Calculated properties

compound  system  functional  remark  energy of the final state relative to the neutral dangling bond alone, H2 in the gas and an electron at the conduction edge of Si [eV]
threefold-coordinated Si with two O and one Si neighbours and an unpaired dangling bond, near the SiO2/Si(001) interface (model 2)  0.9 Å into the amorphous SiO2 from interface 1, total charge -1, reaction: Si-H + H in a bond of the channel → bare Si + H2  HISS  one path at one site in one model; the bonds that change differ from those named; an end point may not be fully relaxed; the path dips below its end; the same calculation in HSE06 missed its lab check  0.98